Calculated properties

Compound  Symmetry  Method  Remark  Energy of mixing from Zr2SeTe3 and Zr2SeS3 in the Pm structure [meV/atom]
Zr2SeTe2S  Cm  LAK  doubtful: it includes the strain energy of another functional's geometry  -1.483